Simulation summary

With PBE0-D3(BJ), we obtain for gaseous CaI2 a total dipole moment of 0.01 D, a HOMO energy level of -7.37 eV, a calculated HOMO–LUMO gap of 5.08 eV, a ZPE of 2.9 kJ mol⁻¹, a S°_298 of 319 J/(mol K) and a harmonic wavenumber of the strongest infrared band of 313 cm^-1.

Calculations on F on O's site in amorphous In-Ga-Zn oxide (In:Ga:Zn = 5:1:6) (at an O site originally bonded to Zn at 2.02 Å, In at 2.14 Å, Zn at 2.24 Å, In at 2.36 Å) with DD-PBE0 (remark: a learned potential made the glass; not checked against measurements; one site in one model; the ion has left its site, so it's more like an interstitial near a neutral vacancy) yield a (-1/+1) CTL below the CBM of -0.49 eV.

With HSE06 (relaxed in HSE06), we obtain for interstitial N2 in a-InGaZnO with In:Ga:Zn = 2:1:1 (site next to a void, relaxing at q = 0 to an N2 molecule with one N–Zn bond of 2.40 Å and no metal bond on the other N, Fermi level at the CBM, referenced to gas-phase N2) (remark: a learned potential made the glass; not checked against measurements; without dispersion; one site in one model) an energy of formation for charge state 0 of 1.64 eV.

Calculations on an adlayer of SiH on Si-terminated ZrSi2(021) (axes c < a < b) (0.92 nm² cell) with optB88-vdW//rev-vdW-DF2 (remark: not checked against measurements; the surface itself rearranges) yield an E_f per adsorbate at 13.1 nm⁻² (average, referenced to SiH4(g) and H2(g)) of -0.15 eV and an E_f per adsorbate at 14.2 nm⁻² (average, referenced to SiH4(g) and H2(g)) of -0.02 eV.

Calculations on the reaction SiH2Br2(g) → SiH2Br* + Br* (dissociative adsorption) at the two atoms of one dimer (bare Si and bare Si) on silicon (001)-2x1 passivated with chlorine except at the sites involved (slab area 2.36 nm² per cell) with r2SCAN+rVV10 (remark: its k-points omit Γ, so the gap may be too wide) yield an ε_HOMO of the starting slab relative to the vacuum level of -6.06 eV and a vacuum-aligned lowest empty level of the slab before the surface reaction of -4.90 eV.

With r2SCAN+rVV10, we obtain for ethanol adsorbed on amorphous Si3N4, surface groups: 4.3 NH2/nm² + 4.3 NH/nm² (simulation cell cross-section 1.16 nm²) (remark: one patch of a glass that a learned potential made; the slab has a lower form) a μ_cell(after adsorption) − μ_cell(before adsorption), positive for the positive end outward of -0.11 e Å, a ZPVE contribution to the adsorption energy of 0.06 eV and a harmonic ΔS of adsorption at 250 °C and 1 bar of -158 J/(mol K).

Calculations on a shorted capacitor of polar (Pca21) HfO2 (111) between W-ended WN(0001) electrodes (6 cation planes thick, NiAs-type WN strained to fit the film, abrupt single-domain model, polarization counted from cubic fluorite, planes counted from the interface that the polarization points away from) with r2SCAN+rVV10 (remark: not checked against measurements; the electrode is strained by up to 5.0%) yield a DOS at the Fermi level in cation layer 1 of 0.037 per eV per cation, a DOS at the Fermi level in cation layer 2 of 0.0018 per eV per cation, a DOS at the Fermi level in cation layer 3 of 0.00011 per eV per cation, a DOS at the Fermi level in cation layer 4 of 0.00043 per eV per cation, a DOS at the Fermi level in cation layer 5 of 0.0064 per eV per cation and a DOS at the Fermi level in cation layer 6 of 0.14 per eV per cation.

With HSE06, we obtain for O_{C} in 4H-carborundum (4H polytype, off-center O on the hexagonal C site, neutral charge state) (remark: from a small supercell, whose images affect the defect strongly) a smallest eigenvalue of the on-site force-constant matrix of O of 8.4 eV/Å², an on-site force constant of O along the intermediate principal axis of 13.8 eV/Å² and an on-site force constant of O along the stiffest direction of 22.1 eV/Å².

With RPBE//rev-vdW-DF2, we obtain for CH3CHCHCH2/Ru(10-15) (remark: the same calculation in rev-vdW-DF2 missed its lab check) a formation energy ΔE_f with respect to gaseous CH4 and H2 of 2.95 eV.

With HSE06, we obtain for Ca on Ga's site next to interstitial H in wurtzite GaN (P63mc) (net spin 1 μB at charge +1 and 0 μB at charge 0) (remark: such barriers missed their lab check, and real ones can be far lower) a classical thermal barrier for electron capture from the 1D configuration-coordinate model, starting charge state +1 of 2.40 eV.

Calculations on the etch step (*Ge)GeF3 + HF(g) → *GeH + GeF4(g) (HF breaking the last Ge-Ge back bond; once the site has reacted with 2 HF) on H-terminated Si0.5Ge0.5(100)-(2×1) surface with one H per dimer atom (1.22 nm^2 surface supercell) with transition-state theory on rev-vdW-DF2//r2SCAN+rVV10 (remark: r2SCAN+rVV10 missed its lab check on barriers; a lower path may exist; one random arrangement of the alloy) yield a log10 of the rate per empty site in s⁻¹ for gas-phase reactant at 1 Torr crossing the barrier at 25 °C of -24.4, a log10 of the rate per empty site in s⁻¹ for gas-phase reactant at 1 Torr crossing the barrier at 250 °C of -12.8, a log10 of the rate per empty site in s⁻¹ for gas-phase reactant at 1 Torr crossing the barrier at 600 °C of -6.6, a log10(k/s⁻¹) from the adsorbed state at 25 °C of -20.7, a log10(k/s⁻¹) from the adsorbed state at 250 °C of -6.7 and a log10(k/s⁻¹) from the adsorbed state at 600 °C of 0.8.

Calculations on alpha-Zn3P2 (P42/nmc) with rev-vdW-DF2 (remark: not checked against measurements) yield a harmonic formation enthalpy at 298 K relative to solid Zn and black P of -0.190 eV/atom.